wurtzite GaN, Ca_{Ga}-Fe_{Ga} associate, charge +1, spin 5/2, about Cs symmetry, nucleus: Ga with 4 N at 1.91 to 1.96 Å, 3.23 Å from the atom with the most spin, mean of 2 alike | r2SCAN on HSE06 geometries (remark: the ground state is unsure; the isotropic part lacks core polarization; in a test radical the isotropic part was over 25% off the all-electron value) | isotropic hf interaction constant a of ⁶⁹Ga: 13.0 MHz | ⁶⁹Ga anisotropic hyperfine parameter b (A∥ = a + 2b): 1.96 MHz